DFT-PBE run on (110)-oriented Al₂CoPtRu₂ surface (P4mm), 8.2 Å film finished: surface energy σ = 1.86 J/m2
optB88-vdW run on AlGaP2 (P-4m2) finished: energy of mixing ΔE_mix (reference states: GaP and AlP, both in space group F-43m) = 1.919 meV atom⁻¹
optB86b-vdW run on WMoNbS₆ (P1) finished: theoretical E_gap = 0.00 eV
DFT-PBEsol run on LaPd2Sb2 (P4/nmm) finished: atomic volume = 22.3 A^3/atom
DFT-PBE run on GeSi₄C₅ (P3m1), neutral C vacancy (site 1 of 5), 40-atom cell, from the pure elements (remark: doubtful: it includes the strain energy of another functional's geometry) finished: E_f = 4.08 eV
DFT-PBEsol run on Ca₈SrBa (P4/m) finished: shear modulus (VRH average) = 7.23 GPa, VRH Young's modulus = 18.83 GPa, frequency of the highest optical mode at Γ in the computed cell = 153.0 cm⁻¹, energy of mixing ΔE_mix (reference states: SrCa₄ and BaCa₄, both in space group I4/m) = 0.563 meV atom⁻¹
MS2 run on HfTiCN (R3m), neutral C vacancy, 28-atom cell, from the pure elements (remark: doubtful: it includes the strain energy of another functional's geometry) finished: E_f = 1.51 eV
PET-OMat-S+D3(BJ) (machine-learned potential) run on InGaSeTe (Cm), sheet, 1 layer finished: cleavage energy Ecl = 0.27 J/m2
DFT-PBEsol run on BaTiO₃ (barium titanate) (Pm), neutral O self-interstitial, 30-atom cell finished: largest atomic shift in the host crystal = 0.688 Å
DFT-PBEsol run on LiCoAs (P4/nmm), (001) surface, 6.1 Å film finished: surface energy σ = 0.44 J/m2
AM05 run on BiNb₆Sb (Pm-3) finished: atomic volume = 18.2 A^3/atom
DFT (LDA) run on Al₂Ga₂N₃P (P3m1) finished: density of states within about 0.4 eV of the Fermi energy = 0.063 states/eV per atom